{"formula": "V3W", "sg": "Fm-3m", "xc": "DFT (PBEsol)", "electronic density of states near the Fermi level (within about 0.4 eV) [states/eV per atom]": 1.250, "free-carrier plasma energy averaged over all directions [eV]": 8.000, "direction-averaged resistivity scaling figure of merit (ρ0λ) [10⁻¹⁶ Ω m²]": 4.141, "ΔE_mix vs. Im-3m V and Im-3m W [meV/atom]": -44.68}
{"formula": "CaPtSi3", "sg": "I4mm", "case": "barium-for-calcium substitution (BaCa), 1 out of 5", "xc": "DFT-LDA", "electronic density of states near the Fermi level (within about 0.4 eV) [states/eV per atom]": 0.298}
{"formula": "Ca3Cu2O4Cl2", "sg": "I4/mmm", "xc": "DFT (PBEsol)", "remark": "doubtful", "electronic density of states near the Fermi level (within about 0.4 eV) [states/eV per atom]": 0.151}
{"formula": "HfTiC2", "sg": "R-3m", "xc": "LAK", "electronic density of states near the Fermi level (within about 0.4 eV) [states/eV per atom]": 0.126}
{"formula": "molybdenum mononitride", "sg": "Amm2", "case": "tungsten-for-molybdenum substitution (WMo), -3% equibiaxial strain parallel to (10-10), W doping level 12.5%", "xc": "DFT (PBEsol)", "electronic density of states near the Fermi level (within about 0.4 eV) [states/eV per atom]": 0.507}
{"formula": "fcc titanium", "case": "substitutional tantalum atom (TaTi), 1 out of 27", "xc": "DFT-LDA", "electronic density of states near the Fermi level (within about 0.4 eV) [states/eV per atom]": 1.712}
{"formula": "TaNbCN", "sg": "Pmm2", "case": "neutral H interstitial, 32-atom cell", "xc": "r2SCAN+SOC", "electronic density of states near the Fermi level (within about 0.4 eV) [states/eV per atom]": 0.448}
{"formula": "Sn2W2S4Te3Se", "sg": "P3m1", "xc": "DFT (PBEsol)", "electronic density of states near the Fermi level (within about 0.4 eV) [states/eV per atom]": 0.365}
{"formula": "Ta3MoS6", "sg": "R3", "case": "tungsten-for-tantalum substitution (WTa) (site 1 of 3), 16.7% W-doped", "xc": "DFT (PBE)", "electronic density of states near the Fermi level (within about 0.4 eV) [states/eV per atom]": 0.518}
{"formula": "Pt2CuIn", "sg": "P4/mmm", "case": "Sn substituting for In, 25% Sn", "xc": "WC", "electronic density of states near the Fermi level (within about 0.4 eV) [states/eV per atom]": 0.266}
{"formula": "SnSi3Ge4", "sg": "P3m1", "case": "neutral silicon self-interstitial (Si_{i}), supercell size: 32 atoms", "xc": "DFT (PBE)", "electronic density of states near the Fermi level (within about 0.4 eV) [states/eV per atom]": 0.134}
{"formula": "Ta2PdS6", "sg": "C2/m", "case": "neutral sulfur vacancy (VS) (site 1 of 3), supercell size: 27 atoms", "xc": "rev-vdW-DF2", "electronic density of states near the Fermi level (within about 0.4 eV) [states/eV per atom]": 0.251}